Calculated properties

crystal	case	functional	remark	increase in IIR per cell, reported as one line of the same peak amplitude [km/mol]
(101)-oriented alpha-cristobalite SiO₂ with 4.9 Q3 Si-OH surface sites per nm²	gain peak (mostly the O-H stretch of weakly hydrogen-bonded OH bonded to Si) in the infrared difference spectrum (after less before, reacting groups only, field normal to the surface, 20 cm-1 line width) of the step O-H* + SiPh(OMe)3 → O-SiPh(OMe)2* + MeOH, in-plane cell area of 1.6 nm²	r2SCAN+rVV10	not checked against measurements; the product may have lower forms	6.9
hydroxylated α-Al2O3(0001), with 15.3 bridging OH per nm²	gain peak (mostly the O-H stretch of hydrogen-bonded OH bonded to two Al and Hf; the higher in wavenumber of 2 such) in the infrared difference spectrum (after less before, reacting groups only, field normal to the surface, 20 cm-1 line width) of the step O-HfCl3* + H2O → O-HfCl2(OH)* + HCl (earlier: HfCl4 binds at O-H and loses Cl as HCl), 1.4 nm² cell	r2SCAN+rVV10	not checked against measurements; the product may have lower forms	3.7
OH/H-terminated Si(100)-(2×1) (one of each per dimer, all OH on the same side of the dimer row)	gain peak (mostly the twist of CH2 bonded to C and N) in the infrared difference spectrum (after less before, reacting groups only, field normal to the surface, 20 cm-1 line width) of the step O-H* + Hf(NEtMe)4 → O-Hf(NEtMe)3* + HNEtMe, in-plane cell area of 1.2 nm²	r2SCAN+rVV10	not checked against measurements; this method's intensities are noisy on Si and Ge, and weak ones by twofold or more; the product may have lower forms	7.6
(NH₂ + H)/AlN(101̄0) at full coverage (one NH₂ atop each surface Al, one H atop each surface N)	gain peak (mostly the bend of NH bonded to Al and Si) in the infrared difference spectrum (after less before, reacting groups only, field normal to the surface, 20 cm-1 line width) of the step N-H* + SiMe3(NMe2) → N-SiMe3* + HNMe2, in-plane cell area of 0.9 nm²	r2SCAN+rVV10	not checked against measurements; the product may have lower forms	48
hydroxylated (1̄11) surface of monoclinic HfO₂ with 2.3 terminal OH/nm² and 2.3 bridging OH/nm²	gain peak (mostly the bend of OH bonded to two Hf and Mo; the lower in wavenumber of 2 such) in the infrared difference spectrum (after less before, reacting groups only, field normal to the surface, 20 cm-1 line width) of the step Mo(CO)6 → Mo(CO)5* + CO, in-plane cell area of 1.3 nm²	r2SCAN+rVV10	not checked against measurements; the product may have lower forms	2.2
otherwise H-covered Ge(110)	gain peak (mostly the antisymmetric deformation of CH3 bonded to Si) in the infrared difference spectrum (after less before, reacting groups only, field normal to the surface, 20 cm-1 line width) of the step SiH3CH3(g) → SiH2CH3* + H* (at two bonded surface atoms (bare Ge and bare Ge)), 1.4 nm² cell	r2SCAN+rVV10	not checked against measurements; this method's intensities are noisy on Si and Ge, and weak ones by twofold or more; the product may have lower forms	2.3